Simulation summary

With r2SCAN+rVV10, we obtain for monolayer molybdenum trioxide stacked on monolayer tungsten diselenide (remark: unreliable, as it has next to no gap) a van der Waals gap of 2.946 angstrom.

Calculations on monolayer PdSe2 on Bi(01-12) with r2SCAN+rVV10 yield an equilibrium interlayer distance deq of 3.041 angstrom.

With r2SCAN+rVV10, we obtain for monolayer molybdenum trioxide stacked on monolayer molybdenum diselenide (remark: unreliable, as it has next to no gap) a van der Waals gap of 2.958 angstrom and an interface dipole potential step of 1.029 eV.

Calculations on the lithium aluminate (100) (γ-LiAlO2 structure)/cobalt aluminide (110) interface with r2SCAN+rVV10 yield an interlayer distance at the interface of 2.03 angstrom.

Calculations on the yttrium fluoride (010) (β-YF3 structure)/lead (111) interface with r2SCAN+rVV10 yield an interlayer distance at the interface of 2.91 angstrom.

With r2SCAN+rVV10, we obtain for the Sc-ended scandium diboride (0001) (aluminium diboride structure)/calcium (001) interface an interlayer distance at the interface of 3.10 angstrom.

With r2SCAN+rVV10, we obtain for the bismuth oxychloride (001) (matlockite structure)/indium (101) interface an interlayer distance at the interface of 3.27 angstrom.

With r2SCAN+rVV10, we obtain for single-layer MoSSe (S side down)/antimony (01-12) an equilibrium interlayer distance deq of 3.322 angstrom and a ΔE_vac on adding the sheet of -0.333 eV.

Calculations on the calcium tungstate (001) (scheelite structure)/lead (111) interface with r2SCAN+rVV10 yield an interlayer distance at the interface of 2.89 angstrom.

With r2SCAN+rVV10, we obtain for the K-ended potassium magnesium fluoride (001) (cubic perovskite structure)/gold (111) interface an interlayer distance at the interface of 3.03 angstrom.

Calculations on the potassium chloride (001) (rock salt structure)/lanthanum (111) interface with r2SCAN+rVV10 yield an interlayer distance at the interface of 3.51 angstrom.

Calculations on Ca(111) on KCl(001) (rock salt structure) with r2SCAN+rVV10 yield an interlayer distance at the interface of 3.36 angstrom.

Calculations on single-layer tin selenide/antimony (01-12) with r2SCAN+rVV10 yield an equilibrium interlayer distance deq of 3.209 angstrom.

Calculations on the Hf-ended hafnium diboride (0001) (aluminium diboride structure)/lanthanum (111) interface with r2SCAN+rVV10 (remark: the work of adhesion missed its lab check) yield an interlayer distance at the interface of 3.02 angstrom.

With r2SCAN+rVV10, we obtain for the strontium orthotitanate (001) (K2NiF4 structure)/antimony (0001) interface an interlayer distance at the interface of 3.20 angstrom.

Calculations on Sb(0001) on LaOBr(001) (matlockite structure) with r2SCAN+rVV10 yield an interlayer distance at the interface of 3.51 angstrom.

Calculations on monolayer WSSe stacked on monolayer molybdenum trioxide with r2SCAN+rVV10 (remark: unreliable, as it has next to no gap) yield a van der Waals gap of 2.963 angstrom.

Calculations on CuZn(110) on NaCl(001) (rock salt structure) with r2SCAN+rVV10 yield an interlayer distance at the interface of 3.16 angstrom.

Calculations on the K-ended potassium magnesium fluoride (001) (cubic perovskite structure)/beryllium (0001) interface with r2SCAN+rVV10 yield an interlayer distance at the interface of 3.27 angstrom.

With r2SCAN+rVV10, we obtain for single-layer germanium selenide/titanium nitride (110) (remark: the sheet didn't stay whole) an equilibrium interlayer distance deq of 2.00 angstrom.

Calculations on the K-ended potassium magnesium fluoride (001) (cubic perovskite structure)/antimony (0001) interface with r2SCAN+rVV10 yield an interlayer distance at the interface of 3.44 angstrom.

Calculations on the calcium oxide (001) (rock salt structure)/cadmium (0001) interface with r2SCAN+rVV10 yield an interlayer distance at the interface of 3.06 angstrom.

Calculations on the potassium bromide (110) (rock salt structure)/aluminum (111) interface with r2SCAN+rVV10 yield an interlayer distance at the interface of 3.15 angstrom.

With r2SCAN+rVV10, we obtain for the Sr-ended strontium hafnate (101) (orthorhombic perovskite structure)/tin (100) interface an interlayer distance at the interface of 3.07 angstrom.

Calculations on the calcium fluoride (110) (fluorite structure)/lead (111) interface with r2SCAN+rVV10 yield an interlayer distance at the interface of 3.00 angstrom.

Calculations on the potassium chloride (001) (rock salt structure)/indium (101) interface with r2SCAN+rVV10 yield an interlayer distance at the interface of 3.42 angstrom.

With r2SCAN+rVV10, we obtain for the alumina (100) (β-gallia structure)/bismuth (0001) interface an interlayer distance at the interface of 3.21 angstrom.

Calculations on the strontium oxide (001) (rock salt structure)/bismuth (0001) interface with r2SCAN+rVV10 yield an interlayer distance at the interface of 3.11 angstrom.

With r2SCAN+rVV10, we obtain for single-layer germanium monosulfide/titanium (10-11) (remark: the sheet didn't stay whole) an equilibrium interlayer distance deq of 1.689 angstrom.

With r2SCAN+rVV10, we obtain for Cu(001) on AlPO4(10−12) (berlinite structure) an interlayer distance at the interface of 1.78 angstrom.

Calculations on the magnesium fluoride (100) (rutile structure)/lead (111) interface with r2SCAN+rVV10 yield an interlayer distance at the interface of 2.98 angstrom.

Calculations on the silica (0001) (quartz structure)/gallium (010) interface with r2SCAN+rVV10 yield an interlayer distance at the interface of 3.31 angstrom.